r2SCAN+rVV10 run on As2 Au3 K3 in R-3m, no. 166, 300 K finished: lattice heat conductivity = 0.63 W/mK, isotope-pure lattice thermal conductivity (LTC) = 0.63 W/mK, lattice thermal conductivity κ_L for 100 nm grains = 0.53 W/mK, phonon thermal diffusivity = 0.42 mm²/s, isochoric heat capacity Cv = 1.51 MJ/(m³ K), specific-heat-weighted anharmonic phonon linewidth in percent of frequency = 5.6
r2SCAN run on B4 K1 Li3 O8 in R-3, no. 148, 300 K finished: κ_L,a = 2.2 W/mK, lattice thermal conductivity κ_l in the b direction = 2.2 W/mK, lattice part of the thermal conductivity along c = 2.1 W/mK
r2SCAN run on Ba2CuTeO6 in P-1, at 300 K finished: κ_L,a = 1.6 W/mK, lattice thermal conductivity κ_l in the b direction = 1.3 W/mK, lattice part of the thermal conductivity along c = 1.5 W/mK
r2SCAN run on Cd1 Mg30 O32 Zn1 in P4/mmm, no. 123, 600 K finished: lattice heat conductivity = 11 W/mK, isotope-pure lattice thermal conductivity (LTC) = 11 W/mK, lattice thermal conductivity κ_L for 100 nm grains = 6.6 W/mK, phonon thermal diffusivity = 2.6 mm²/s, isochoric heat capacity Cv = 4.06 MJ/(m³ K), specific-heat-weighted anharmonic phonon linewidth in percent of frequency = 2.5